DFT results

Q: What does MEAM (force field) give for the (11-20) surface of NiAl3 (R-3m) (7.2 Å film)?
A: The surface energy σ is 1.15 J/m².

Q: What does RPBE give for a (001)-oriented Au surface (6.1 Å film) (remark: doubtful: it includes the strain energy of another functional's geometry)?
A: The surface energy σ is 0.57 J/m².
Experimentally, Au (fcc, Fm-3m) has a mean surface energy of 1.4 J/m².

Task: estimate the PET-MAD-S 1.6 (machine-learned potential) result for a (11-20)-oriented InGaSb2 surface (P3m1, No. 156) (8.9 Å film).
Answer: surface energy σ 0.43 J/m²

Q: What does r2SCAN give for a (101)-oriented PtGe4 surface (P4/nbm, No. 125) (7.6 Å film) (remark: doubtful: it includes the strain energy of another functional's geometry)?
A: The surface energy σ is 0.37 J/m².

Q: What does PBEsol give for the (100) surface of Sr2Pt2Cd (Immm) (9.1 Å film)?
A: The surface energy σ is 0.85 J/m².

Q: What does WC give for a (010)-oriented In2GaP3 surface (Imm2, No. 44) (18.2 Å film) (remark: doubtful: it includes the strain energy of another functional's geometry)?
A: The surface energy σ is 0.76 J/m².

Task: estimate the PBEsol result for a (010)-oriented Ta2NbCN2 surface (Amm2, No. 38) (18.3 Å film).
Answer: surface energy σ 3.58 J/m²

Task: estimate the SevenNet-l3i5 (machine-learned potential) result for the (110) surface of PtNiCuAl3 (P4mm) (6.3 Å film).
Answer: surface energy σ 1.11 J/m²

Task: estimate the r²SCAN+rVV10 result for the (11-20) surface of NaYAsBr (R3m) (16.5 Å film) (remark: doubtful: it includes the strain energy of another functional's geometry).
Answer: surface energy σ 0.87 J/m²

Task: estimate the r2SCAN result for a (010)-oriented MgZn2O3 surface (Imm2, No. 44) (19.4 Å film).
Answer: surface energy σ 1.18 J/m²

Q: What does PET-MAD-S 1.6 (machine-learned potential) give for a (010)-oriented C54-TiSi2 surface (8.3 Å film)?
A: The surface energy σ is 2.04 J/m².

Task: estimate the WC result for the (100) surface of Zn4Se2TeS (I-42m) (14.2 Å film) (remark: doubtful: it includes the strain energy of another functional's geometry).
Answer: surface energy σ 0.93 J/m²

Task: estimate the LDA result for the (11-20) surface of GeSi4C (P3m1) (5.4 Å film) (remark: doubtful: it includes the strain energy of another functional's geometry).
Answer: surface energy σ 0.99 J/m²

Q: What does AM05 give for a (001)-oriented pseudobrookite MgTi2O5 surface (15.2 Å film) (remark: doubtful: it includes the strain energy of another functional's geometry)?
A: The surface energy σ is 1.18 J/m².

Q: What does BLYP give for a (010)-oriented Ta2WMoN4 surface (Cm, No. 8) (4.6 Å film) (remark: doubtful: it includes the strain energy of another functional's geometry)?
A: The surface energy σ is 0.87 J/m².

Q: What does Buckingham (force field) give for a (001)-oriented TiO2-II surface (Pbcn, No. 60) (9.8 Å film)?
A: The surface energy σ is 1.90 J/m².
Measurements on TiO2 (rutile, P42/mnm) find a mean surface energy of 2.2 J/m² (surface enthalpy).

Task: estimate the PBEsol result for a (001)-oriented ZrTiSiGe surface (P21/m, No. 11) (13.6 Å film).
Answer: surface energy σ 2.68 J/m²

Q: What does SevenNet-l3i5 (machine-learned potential) give for a (101)-oriented Bi2O2Se surface (I4/mmm, No. 139) (7.4 Å film)?
A: The surface energy σ is 0.37 J/m².

Task: estimate the PET-OMat-S (machine-learned potential) result for a (110)-oriented ZrTiN2 surface (P4/mmm, No. 123) (8.8 Å film).
Answer: surface energy σ 1.04 J/m²

Task: estimate the PBE result for a (010)-oriented HfSnO4 surface (P21/c, No. 14) (7.2 Å film) (remark: doubtful: it includes the strain energy of another functional's geometry).
Answer: surface energy σ 1.21 J/m²

Q: What does PBE give for a (10-10)-oriented WN surface (P63/mmc, No. 194) (9.8 Å film) (remark: doubtful: it includes the strain energy of another functional's geometry)?
A: The surface energy σ is 2.00 J/m².

Task: estimate the PBEsol result for a (11-20)-oriented PtPd2Bi3 surface (R-3c, No. 167) (7.4 Å film).
Answer: surface energy σ 0.78 J/m²

Task: estimate the MACE-MPA-0 (machine-learned potential) result for a (0001)-oriented alpha-quartz SiO2 surface (5.5 Å film).
Answer: surface energy σ 2.20 J/m²
Experiment gives SiO2 (quartz, P3121) a mean surface energy of 0.78 J/m² (powder).

Task: estimate the SevenNet-l3i5+D3(BJ) (machine-learned potential) result for a (001)-oriented ReSTe surface (F-43m, No. 216) (15.0 Å film).
Answer: surface energy σ 0.82 J/m²

Q: What does r2SCAN give for a (010)-oriented Cd3SeTe2 surface (Imm2, No. 44) (20.2 Å film)?
A: The surface energy σ is 0.27 J/m².

Task: estimate the PET-OMat-S+D3(BJ) (machine-learned potential) result for a (100)-oriented CdZn4Se5 surface (I-4m2, No. 119) (8.1 Å film).
Answer: surface energy σ 0.51 J/m²

Task: estimate the PBEsol result for a (110)-oriented RuNiGe2 surface (P4/mmm, No. 123) (4.3 Å film).
Answer: surface energy σ 1.05 J/m²

Q: What does PET-MAD-S 1.6 (machine-learned potential) give for a (11-20)-oriented In2Ga2AlSb5 surface (R3m, No. 160) (4.5 Å film)?
A: The surface energy σ is 0.44 J/m².

Q: What does BLYP give for a (10-10)-oriented HfTi2N3 surface (P-3m1, No. 164) (5.3 Å film) (remark: doubtful: it includes the strain energy of another functional's geometry)?
A: The surface energy σ is 2.33 J/m².

Q: What does MEAM (force field) give for a (0001)-oriented Mn3Fe4 surface (R-3m, No. 166) (5.6 Å film)?
A: The surface energy σ is 2.15 J/m².

Q: What does r²SCAN+rVV10 give for a (010)-oriented LiCo2GaO4 surface (C2/m, No. 12) (4.2 Å film)?
A: The surface energy σ is 1.94 J/m².

Q: What does LDA give for a (110)-oriented B1 InN surface (6.7 Å film) (remark: doubtful: it includes the strain energy of another functional's geometry)?
A: The surface energy σ is 1.68 J/m².